Q: What does r2SCAN meta-GGA give for B2 LuZn (Pm-3m)?
A: The ρ(300 K) is 19.9 uOhm cm.

Q: What does r2SCAN meta-GGA give for tetragonal BaNiSn$_{3}$ (I4mm, tetragonal)?
A: The ρ(300 K) is 20.6 uOhm cm.

Task: estimate the r2SCAN meta-GGA result for tetragonal Na$_{4}$AlGe (P4/nmm, tetragonal).
Answer: ρ(300 K) 12.7 uOhm cm

Task: estimate the r2SCAN meta-GGA result for tetragonal BaZnGaSn$_{2}$ (I4mm, tetragonal).
Answer: ρ(300 K) 14.5 uOhm cm

Task: estimate the r2SCAN meta-GGA result for MnP-type PdSi (Pnma).
Answer: ρ(300 K) 15.0 uOhm cm
Measurements on it find a resistivity of 20 μΩ cm.

Q: What does r2SCAN meta-GGA give for orthorhombic NiPdZn$_{2}$ (Pmmm, orthorhombic)?
A: The ρ(300 K) is 4.4 uOhm cm.

Task: estimate the GGA-PBEsol result for cubic ordered LiMg$_{0.5}$Zn$_{0.5}$ (F-43m, cubic).
Answer: ρ(300 K) 9.1 uOhm cm

Q: What does GGA-PBEsol give for rhombohedral ordered Ba$_{0.5}$Sr$_{1.5}$Pt (R3m, rhombohedral)?
A: The ρ(300 K) is 29.8 uOhm cm.

Task: estimate the GGA-PBEsol result for MgNiAs (F-43m).
Answer: ρ(300 K) 15.2 uOhm cm

Q: What does GGA-PBEsol give for tetragonal LaRh$_{2}$Ge$_{2}$ (I4/mmm, tetragonal)?
A: The ρ(300 K) is 25.2 uOhm cm.

Task: estimate the GGA-PBEsol result for tetragonal HfCuGe (I4/mmm, tetragonal).
Answer: ρ(300 K) 12.1 uOhm cm

Task: estimate the r2SCAN meta-GGA result for hexagonal Ru$_{5}$B$_{7}$ (P-6m2, hexagonal).
Answer: ρ(300 K) 6.0 uOhm cm

Task: estimate the GGA-PBEsol result for cubic HfMoTc$_{2}$ (Fm-3m, cubic).
Answer: ρ(300 K) 13.2 uOhm cm

Task: estimate the r2SCAN meta-GGA result for Sr3Ge2C6H3 (R3m).
Answer: ρ(300 K) 16.1 uOhm cm

Task: estimate the GGA-PBEsol result for KSr2Cu2 (P-6m2).
Answer: ρ(300 K) 9.3 uOhm cm

Task: estimate the GGA-PBEsol result for trigonal Ti$_{3}$Mo$_{2}$Zn (P-3m1, trigonal).
Answer: ρ(300 K) 47.2 uOhm cm

Task: estimate the r2SCAN meta-GGA result for cubic MgPd$_{2}$Sn (Fm-3m, cubic).
Answer: ρ(300 K) 10.1 uOhm cm

Task: estimate the r2SCAN meta-GGA result for hexagonal HfBeSi (P6$_{3}$/mmc, hexagonal).
Answer: ρ(300 K) 13.1 uOhm cm

Task: estimate the r2SCAN meta-GGA result for NaLiAu (Imma).
Answer: ρ(300 K) 8.1 uOhm cm

Q: What does GGA-PBEsol give for rhombohedral Mg$_{2}$Ni$_{3}$Si (R-3m, rhombohedral)?
A: The ρ(300 K) is 13.8 uOhm cm.

Q: What does r2SCAN meta-GGA give for epsilon-TaN (P-62m, hexagonal)?
A: The ρ(300 K) is 11.5 uOhm cm.
When it is measured, the resistivity is 128 μΩ cm (ε).

Q: What does GGA-PBEsol give for tetragonal Th$_{4}$PdZn (I422, tetragonal)?
A: The ρ(300 K) is 69.8 uOhm cm.

Q: What does GGA-PBEsol give for hexagonal Ti$_{4}$InAlC$_{2}$ (P-6m2, hexagonal)?
A: The ρ(300 K) is 11.8 uOhm cm.

Task: estimate the r2SCAN meta-GGA result for CsCl-type RhAl.
Answer: ρ(300 K) 4.2 uOhm cm

Q: What does r2SCAN meta-GGA give for tetragonal Sc$_{2}$TcAu (P4/mmm, tetragonal)?
A: The ρ(300 K) is 13.9 uOhm cm.

Task: estimate the r2SCAN meta-GGA result for cubic LiMgPdPt (F-43m, cubic).
Answer: ρ(300 K) 2.9 uOhm cm

Task: estimate the GGA-PBEsol result for hexagonal YZrB$_{4}$ (P6/mmm, hexagonal).
Answer: ρ(300 K) 8.4 uOhm cm

Q: What does GGA-PBEsol give for Re3Ni (P63/mmc)?
A: The ρ(300 K) is 8.9 uOhm cm.

Q: What does GGA-PBEsol give for Hf2WTc2Os (P4/mmm)?
A: The ρ(300 K) is 5.9 uOhm cm.

Q: What does r2SCAN meta-GGA give for hexagonal Th$_{3}$Be$_{2}$Ge$_{3}$H (P-62m, hexagonal)?
A: The ρ(300 K) is 67.8 uOhm cm.

Q: What does r2SCAN meta-GGA give for L12 LuAl$_{3}$?
A: The ρ(300 K) is 7.0 uOhm cm.

Q: What does GGA-PBEsol give for tetragonal Zr$_{2}$SiSb$_{3}$ (P-4m2, tetragonal)?
A: The ρ(300 K) is 26.7 uOhm cm.